Computed values

Ag2MoO4 (111) [Fd-3m]/CaF2 (111) [Fm-3m] heterostructure, lattice match 2
functional: r2SCAN+rVV10 with HSE06 band edges
valence offset (film less substrate): 3.16 eV
conduction offset (film less substrate): -2.83 eV

Pnma LaLuO3(100) on Pm-3m BaSnO3(110)
functional: r2SCAN+rVV10 with HSE06 band edges
valence offset (film less substrate): 0.316 eV
conduction offset (film less substrate): 4.29 eV